1. Na₅MoO₅ in C2/m: r2SCAN+U m*_h,b 2.8 m_e, m_h* at 26° from [101] 3.9 m_e
2. C₁₂H₁₂CdN₄O₅S in P1̄: DFT-HSE06 calculated band gap 3.8 eV
3. Sr2MgPd3As4 in P-4m2: DFT-r2SCAN mean Sr Bader volume 18.7 Å3, mean Mg Bader volume 6.4 Å3, mean Pd Bader volume 21.2 Å3, mean As Bader volume 24.7 Å3
4. LaPt₄In in F4̄3m: DFT-r2SCAN stiffness matrix element C11 216 GPa, stiffness matrix element C12 136 GPa, stiffness matrix element C44 57.5 GPa
5. Gd₂Ge₂O₇ (gadolinium digermanate) in C2/m, recoil-free γ-ray resonance absorption by gadolinium-155: DFT-r2SCAN Gd IS (vs. SmPd₃ source) 0.52 mm/s, nuclear quadrupole coupling constant of gadolinium 7.47 mm/s, V_zz at the Gd nucleus 17.0 ×10²¹ V/m², (V_xx − V_yy)/V_zz at the Gd site 0.87
6. Sr2UN3 in Fddd: DFT-r2SCAN average Bader charge of Sr 1.43 e, average Bader charge of U 2.32 e, average Bader charge of N -1.73 e
7. La₈As₃PS₄ in R3̄m: r2SCAN+rVV10 spectral extent of optical hyperbolicity 0.00 eV, avg. Im ε_inter for λ from 800 to 2500 nm 0.90
8. Sr3NbAs3O in Pnma: r2SCAN+rVV10 slope of E_g versus pressure -15.2 meV/GPa, calculated change in band gap per unit volumetric strain 0.74 eV, calculated direct-gap volume deformation potential a_V 0.75 eV, bulk modulus 48.5 GPa
9. AgSnF₆ in P1̄: DFT-HSE06 calculated direct gap E_g^dir 2.97 eV, calculated electronic band gap E_g with SOC included 2.87 eV
10. Cs₂TaI₄Cl₂ in C2/m: r2SCAN+rVV10 shifted to the HSE06 gap principal refractive index at 589 nm (axis inclined 35° to c) 2.00, real part of the refractive index at 589 nm with the electric field 44° off the a axis 2.10, n(589 nm) at 4° from the b axis 2.19
11. NaAg₂(HF₂)F₂ in Fmm2: DFT-r2SCAN average volume per atom 14 Å³ per atom
12. YBO₂Se in Cmc2₁: DFT-r2SCAN K_0 57 GPa
13. La₃RhSn in Pnma: DFT-r2SCAN Sn 5s PDOS per atom integrated over occupied states 1.4, centroid of the occupied Sn 5s PDOS (E_F = 0) -6.91 eV, Sn 5p PDOS per atom integrated over occupied states 3.0, centroid of the occupied Sn 5p PDOS (E_F = 0) -1.49 eV
14. MgZnPdF6 in P-31c: DFT-r2SCAN first-neighbor distance r(Mg–F) 1.98 Å, first-neighbor distance r(Zn–F) 2.02 Å, first-neighbor distance r(Pd–F) 2.20 Å
15. strontium-intercalated graphite (SrC₆): DFT-r2SCAN average volume per atom 11 Å³ per atom
16. Cs₂La₂HfSe₆ in C2/m: r2SCAN+rVV10 absolute value of the nuclear quadrupole coupling constant of lanthanum 26.1 MHz, highest La NQR frequency 5.60 MHz, V_zz at the Hf nucleus 1.80 ×10²¹ V/m², (V_xx − V_yy)/V_zz at the Hf site 0.84, absolute value of the nuclear quadrupole coupling constant of hafnium 147 MHz, highest Hf NQR frequency 29.0 MHz